## La4Co3Al16 (space group P4/mmm, No. 123)
r2SCAN results
average volume per atom: 18.9 Å^3/atom

## Y3Mg3Rh2Ag (space group P-62m, No. 189)
r2SCAN results
nearest-neighbour Mg–Ag distance: 2.75 angstrom
nearest-neighbour Mg–Rh distance: 2.83 angstrom
nearest-neighbour Y–Rh distance: 3.00 angstrom